Simulation summary

Within r2SCAN+rVV10, C15 CaPt2 (space group Fd-3m) is found to have an E_f of -0.99 eV atom⁻¹. SrBe2N2 (space group I4/mcm) was studied in HSE06 hybrid DFT, where its E_f equals -1.10 eV atom⁻¹.